Calculated properties

| formula | method | remark | Schottky barrier Φn [eV] | Schottky barrier Φp [eV] |
|---|---|---|---|---|
| film of Ag(110) (Fm-3m) on Sc₂O₃(110) (Ia-3) | r²SCAN+rVV10 with HSE06 band edges | this method failed a lab check: a barrier's change between two metals on one substrate | 2.24 | 3.45 |
| Fm-3m Pt(100) on R-3m CuInO2(11-20) | r²SCAN+rVV10 with HSE06 band edges | this method failed a lab check: a barrier's change between two metals on one substrate | 0.733 | 0.954 |